{"compound": "cubic Fr2CuIrC6N6", "space_group": "Fm-3m, No. 225", "method": "r2SCAN+rVV10", "E_form [eV/atom]": -0.10}
{"compound": "C-type chromium metaphosphate", "method": "r2SCAN+U", "remark": "the magnetic order is undecided", "maximum atomic magnetic moment μ_max [μB]": 2.44, "net magnetization [T]": 0.23}